Calculated properties

- barium hexafluorostannate (Fm-3m), +0.8% biaxial strain in the (001) plane: r²SCAN static εr 4.6